Calculated properties

[r2SCAN] ordered ZnS₀.₇₅Se₀.₂₅(112̄0) surface (#156), 5.7 Å film: electron affinity = 3.2 eV
[rev-vdW-DF2] ordered TiSi₀.₅Ge₁.₅ (#5) (remark: doubtful: it includes the strain energy of another functional's geometry): formation energy = -0.4 eV/atom
[PBE] CsRb (P21/m), (010) surface, 21.0 Å film (remark: doubtful: it includes the strain energy of another functional's geometry): surface energy = 0.1 J/m2
[r2SCAN] O4 Rh2 Zn1 (#227), neutral oxygen-site vacancy, 56-atom cell, from the pure elements: formation energy = 3.3 eV